compound  symmetry  case  method  strain along the (001) plane normal [%]
SnGeS2  Cm  -0.75% biaxial strain in the (001) plane  LDA  0.671
L10 NiZn  P4/mmm, No. 123  +3% biaxial strain in the (001) plane  PBE  -4.792
Ge<sub>6</sub>Sn<sub>2</sub>Se<sub>7</sub>Te  Pm, No. 6  +3% biaxial strain in the (001) plane  r2SCAN  -7.857
GeSi<sub>7</sub>  I-42m, No. 121  -1.5% biaxial strain in the (001) plane  PBE  1.107
Ni3Al2  P4/mmm  +2.25% biaxial strain in the (001) plane  PBEsol  -2.607
Ti<sub>3</sub>MoRuCo  P4mm, No. 99  -0.5% biaxial strain in the (001) plane  PBE  0.351
SrCaTiO<sub>4</sub>  I4mm, No. 107  -1% biaxial strain in the (001) plane  PBE  0.717
Ga<sub>7</sub>AlP<sub>8</sub>  P-4m2, No. 115  -1.2% biaxial strain in the (001) plane  PBEsol  1.086
rutile nickel(II) fluoride  -  -0.8% biaxial strain in the (001) plane  PBEsol  0.768
Cs<sub>2</sub>Pb<sub>2</sub>Cl<sub>3</sub>Br<sub>3</sub>  P-4m2, No. 115  +1% biaxial strain in the (001) plane  PBEsol  -0.260
InNaO  P4/mmm  -1.2% biaxial strain in the (001) plane  PBEsol  0.233
Ag<sub>2</sub>MnSnS<sub>4</sub>  I-42m, No. 121  +2% biaxial strain in the (001) plane  PBEsol  -2.896
SiGe<sub>2</sub>N<sub>4</sub>  I-42d, No. 122  -0.5% biaxial strain in the (001) plane  PBEsol  0.562
chromium nitride (CrN)  I4/mmm, No. 139  -1.5% biaxial strain in the (001) plane  PBEsol  0.458
Pb3ZrTi2O9  Pmm2  +0.8% biaxial strain in the (001) plane  PBE  -2.333
Sr<sub>2</sub>TiNbO<sub>6</sub>  P4/mmm, No. 123  -2% biaxial strain in the (001) plane  PBE  1.214
tetragonal perovskite PTO  -  +1% biaxial strain in the (001) plane  PBEsol  -2.418
SnSi2CGe2  I-4m2  +0.8% biaxial strain in the (001) plane  PBEsol  -0.940
FeCo<sub>3</sub>  P4/mmm, No. 123  -1% biaxial strain in the (001) plane  PBEsol  1.186
rutile-type iridium oxide  -  -1.5% biaxial strain in the (001) plane  PBEsol  0.975
TaRuCoAl  P4mm, No. 99  -0.75% biaxial strain in the (001) plane  PBEsol  0.575
defect chalcopyrite zinc gallium selenide  -  +2% biaxial strain in the (001) plane  PBE  -1.886
Sn<sub>4</sub>SeTe<sub>3</sub>  P4/mmm, No. 123  -1.5% biaxial strain in the (001) plane  PBEsol  0.145
α-SnO  P4/nmm  -1.5% biaxial strain in the (001) plane  PBE+D3(BJ)  0.866